{"compound": "a-Y2O3–ZrO2–SiO2–HfO2 (49.3 mol% Y2O3, 26.9 mol% ZrO2, 13.4 mol% SiO2, 10.4 mol% HfO2)", "method": "r²SCAN+rVV10", "remark": "a learned potential made the glass; this method failed its lab check; its conductivities tend to be low", "kAF (T = 100 K) [W/(m K)]": 0.455, "kAF (T = 150 K) [W/(m K)]": 0.624, "kAF (T = 200 K) [W/(m K)]": 0.737, "kAF (T = 250 K) [W/(m K)]": 0.813, "kAF (T = 400 K) [W/(m K)]": 0.927, "kAF (T = 500 K) [W/(m K)]": 0.960}